formula	symmetry	case	method	result
Au2LiZn4	R-3m	-	r2SCAN+SOC	mean density of states in a window of roughly ±0.2 eV centred on EF 0.275 states/eV per atom
Ti3Fe2Ga intermetallic	P4/mmm	-	vdW-DF-cx	mean density of states in a window of roughly ±0.2 eV centred on EF 0.667 states/eV per atom
Cu5Sn	R32	-	r2SCAN+SOC	mean density of states in a window of roughly ±0.2 eV centred on EF 0.276 states/eV per atom
In3NPAs	P3m1	P = 2 GPa	rev-vdW-DF2	mean density of states in a window of roughly ±0.2 eV centred on EF 0.117 states/eV per atom
VRh3 intermetallic	P6_3/mmc	-	r2SCAN	mean density of states in a window of roughly ±0.2 eV centred on EF 0.587 states/eV per atom
BaSr2Cu	P4mm	-	OFR2	mean density of states in a window of roughly ±0.2 eV centred on EF 1.060 states/eV per atom
TiAs	P63/mmc	at 7.5 GPa	LDA	mean density of states in a window of roughly ±0.2 eV centred on EF 0.372 states/eV per atom
Cu2Al3 intermetallic	P-3m1	-	r2SCAN	mean density of states in a window of roughly ±0.2 eV centred on EF 0.215 states/eV per atom; shear modulus (VRH average) 64.07 GPa; VRH-averaged elastic modulus E 162.7 GPa; single-crystal elastic constant C11 212.0 GPa; single-crystal elastic constant C12 85.76 GPa; single-crystal elastic constant C13 51.37 GPa